Simulation summary

## Si(100)-2×1 surface saturated with H–Si–Si–OH dimers, all oriented the same way within a row, O atom (in a molecule with no bond to the surface; bonded to S; accepting an H bond from O; one of 2 alike) of intact adsorbed MeSO3H, θ = 0.85 nm⁻²
r2SCAN+rVV10 results
remark: the surface is metastable, as it has a lower form; at best metastable, as a reacted form is lower
bond length O-S: 1.44 Å
hydrogen-bond length from H to its acceptor (accepted from O): 1.86 Å
height above the adsorbate-free surface's top heavy atom: 2.4 Å